Within r2SCAN+rVV10, NaPbZnCl5 (space group C2/c) is found to have a heat of formation of -1.56 eV/atom.
Within DFT (r2SCAN), BaCuScSe3 (space group Cmcm) is found to have a heat of formation of -1.74 eV/atom.
AgFe2I2Br6 (space group P-1) was studied in r2SCAN+U+rVV10, where its heat of formation equals -0.45 eV/atom.
Within DFT (r2SCAN), TiNi2Pd6 (space group C2/m) is found to have a heat of formation of -0.26 eV/atom.